Simulation summary

According to PBEsol, neutral antisite germanium on the silicon sublattice (site 2 of 3) in ordered Ge0.125Si0.875 in R3 (32-atom cell) has a near-Fermi-level density of states (DOS, window half-width ≈ 0.4 eV) of 0.144 states/eV per atom. According to r2SCAN, ordered W0.5Mo0.5 in Imma has a near-Fermi-level density of states (DOS, window half-width ≈ 0.4 eV) of 0.509 states/eV per atom. According to revPBE, CaTi2O4 in Cmcm has a near-Fermi-level density of states (DOS, window half-width ≈ 0.4 eV) of 0.427 states/eV per atom. At the PBE level, LiSc3 in Pm-3m (remark: doubtful) shows a near-Fermi-level density of states (DOS, window half-width ≈ 0.4 eV) of 1.886 states/eV per atom. According to LAK, SnGeSiC in Pmn21 has a near-Fermi-level density of states (DOS, window half-width ≈ 0.4 eV) of 0.259 states/eV per atom. According to PBE, neutral antisite titanium on the hafnium sublattice in HfTi2 in P-3m1 (24-atom cell) (remark: doubtful: the average over energy may be far from the value at the Fermi level itself, and can even change the other way) has a near-Fermi-level density of states (DOS, window half-width ≈ 0.4 eV) of 1.157 states/eV per atom. According to rev-vdW-DF2, a neutral Mo-on-Ti antisite in WTiMoS6 in P3m1 (36-atom cell) (remark: doubtful: the average over energy may be far from the value at the Fermi level itself, and can even change the other way) has a near-Fermi-level density of states (DOS, window half-width ≈ 0.4 eV) of 0.236 states/eV per atom. At the PBE level, TaV4Cr in F-43m shows a near-Fermi-level density of states (DOS, window half-width ≈ 0.4 eV) of 0.734 states/eV per atom.